Calculations on NbSiC$_2$ (space group No. 186) with DFT-PBE yield an electronic density of states near the Fermi level (within about 0.2 eV) of 0.420 states/eV per atom. With r2SCANh, we obtain for SnMgO$_3$ (space group No. 99) a calculated lowest direct band-gap energy E$_{dir}$ of 2.927 eV.